First-principles data

Ni3In2 [P63/mmc], (10-11) surface, 8.5 Å film | r²SCAN | avg. NN distance rNN 2.494 Å | slab thickness between the outermost nuclei 7.848 Å | shortest interatomic distance 2.366 Å
LiCdInSe3 [#8], (010) face, 4.2 Å film | HSE06 | avg. NN distance rNN 2.513 Å | slab thickness between the outermost nuclei 2.739 Å | shortest interatomic distance 2.489 Å
Ba2Hf3O8 [#12], (110) face, 17.1 Å film | r²SCAN | avg. NN distance rNN 2.109 Å | slab thickness between the outermost nuclei 15.23 Å | shortest interatomic distance 1.889 Å
Ca2MgAsSb [#36], (100) face, 6.6 Å film | HSE06 | avg. NN distance rNN 2.780 Å | slab thickness between the outermost nuclei 4.786 Å | shortest interatomic distance 2.556 Å
Ni2Al5, film with its surfaces parallel to the (001) planes, about 10 Å thick, with In for the outermost Al | PBEsol | avg. NN distance rNN 2.406 Å | distance between the outermost atomic planes 9.690 Å | nearest-neighbour distance from a substitution site to the rest of the slab 2.642 Å
V5Ge [Cmmm], (010) surface, 6.1 Å film | r²SCAN | avg. NN distance rNN 2.541 Å | slab thickness between the outermost nuclei 4.161 Å | shortest interatomic distance 2.483 Å
CoPt2Cu [#139], (100) face, 7.6 Å film | r²SCAN | avg. NN distance rNN 2.613 Å | slab thickness between the outermost nuclei 5.843 Å | shortest interatomic distance 2.599 Å
Pt2NiAg [#166], (11-20) face, 4.1 Å film | r²SCAN | avg. NN distance rNN 2.578 Å | slab thickness between the outermost nuclei 2.954 Å | shortest interatomic distance 2.302 Å
Ni3Sn2 [R-3m], (10-11) surface, 13.2 Å film | r²SCAN | avg. NN distance rNN 2.506 Å | slab thickness between the outermost nuclei 12.25 Å | shortest interatomic distance 2.371 Å
Zr2BTe [P63/mmc], (11-20) surface, 3.6 Å film | PBEsol | avg. NN distance rNN 2.422 Å | slab thickness between the outermost nuclei 3.590 Å | shortest interatomic distance 2.246 Å
vacancy-ordered double perovskite Cs2HfBr6 [#225], (111) face, 6.2 Å film | HSE06 | avg. NN distance rNN 2.871 Å | slab thickness between the outermost nuclei 3.027 Å | shortest interatomic distance 2.621 Å
K2CuVS4 [#70], (100) face, 6.7 Å film | r²SCAN | avg. NN distance rNN 2.425 Å | slab thickness between the outermost nuclei 6.030 Å | shortest interatomic distance 2.098 Å
AuAg4 [#87], (110) face, 9.1 Å film | r²SCAN | avg. NN distance rNN 2.819 Å | slab thickness between the outermost nuclei 7.956 Å | shortest interatomic distance 2.780 Å
Ag3Al7 [#12], (110) face, 8.7 Å film | r²SCAN | avg. NN distance rNN 2.723 Å | slab thickness between the outermost nuclei 7.666 Å | shortest interatomic distance 2.694 Å
Pd3AgCu2 [#164], (10-10) face, 9.4 Å film | r²SCAN | avg. NN distance rNN 2.578 Å | slab thickness between the outermost nuclei 8.511 Å | shortest interatomic distance 2.462 Å
Hf5AlPb2, film with its surfaces parallel to the (101) planes, about 7 Å thick, with Ge for the outermost Pb | PBEsol | avg. NN distance rNN 2.830 Å | distance between the outermost atomic planes 6.226 Å | nearest-neighbour distance from a substitution site to the rest of the slab 2.757 Å
In5N4P [#160], (11-20) face, 5.4 Å film | r²SCAN | avg. NN distance rNN 2.140 Å | slab thickness between the outermost nuclei 4.821 Å | shortest interatomic distance 2.064 Å
TaSi [P213], (001) surface, 7.5 Å film | r²SCAN | avg. NN distance rNN 2.597 Å | slab thickness between the outermost nuclei 5.747 Å | shortest interatomic distance 2.574 Å
PtPd3 [#187], (11-20) face, 5.5 Å film | r²SCAN | avg. NN distance rNN 2.633 Å | slab thickness between the outermost nuclei 4.069 Å | shortest interatomic distance 2.497 Å
MgHgZn2S4 [#160], (11-20) face, 5.9 Å film | HSE06 | avg. NN distance rNN 2.334 Å | slab thickness between the outermost nuclei 4.457 Å | shortest interatomic distance 2.250 Å
Y3Se2 [R-3m], (11-20) surface, 3.9 Å film | r²SCAN | avg. NN distance rNN 2.788 Å | slab thickness between the outermost nuclei 2.367 Å | shortest interatomic distance 2.770 Å
NbAu [#67], (100) face, 7.2 Å film | r²SCAN | avg. NN distance rNN 2.766 Å | slab thickness between the outermost nuclei 6.096 Å | shortest interatomic distance 2.699 Å
Ni6SiS2 [#107], (100) face, 6.9 Å film | r²SCAN | avg. NN distance rNN 2.190 Å | slab thickness between the outermost nuclei 5.812 Å | shortest interatomic distance 2.091 Å
Ti2NiAu [P4mm], (110) surface, 11.1 Å film | r²SCAN | avg. NN distance rNN 2.534 Å | slab thickness between the outermost nuclei 9.107 Å | shortest interatomic distance 2.321 Å
PdAgZn2 [P4/mmm], (110) surface, 8.0 Å film | PBEsol | avg. NN distance rNN 2.610 Å | slab thickness between the outermost nuclei 6.090 Å | shortest interatomic distance 2.542 Å
Ca2MnO4 [#55], (010) face, 9.2 Å film | HSE06 | avg. NN distance rNN 1.996 Å | slab thickness between the outermost nuclei 8.023 Å | shortest interatomic distance 1.850 Å
ScMnPt2 [#139], (100) face, 4.1 Å film | r²SCAN | avg. NN distance rNN 2.747 Å | slab thickness between the outermost nuclei 2.303 Å | shortest interatomic distance 2.738 Å
Sc2As [#129], (101) face, 13.9 Å film | r²SCAN | avg. NN distance rNN 2.762 Å | slab thickness between the outermost nuclei 12.76 Å | shortest interatomic distance 2.623 Å
Pb3SnSe2Te2 [Cm], (010) surface, 11.0 Å film | HSE06 | avg. NN distance rNN 2.857 Å | slab thickness between the outermost nuclei 9.122 Å | shortest interatomic distance 2.691 Å
ordered MgZr0.5Ti0.5 [#99], (110) face, 8.4 Å film | r²SCAN | avg. NN distance rNN 2.908 Å | slab thickness between the outermost nuclei 6.525 Å | shortest interatomic distance 2.774 Å
Y8Al [#139], (110) face, 14.8 Å film | PBEsol | avg. NN distance rNN 3.289 Å | slab thickness between the outermost nuclei 11.93 Å | shortest interatomic distance 3.212 Å
Ti2CF2 [#164], 2D form, 3 layers | r²SCAN+D3(BJ) | avg. NN distance rNN 2.108 Å | distance between the outermost atomic planes 18.62 Å | mean interlayer spacing ⟨d⟩ 6.942 Å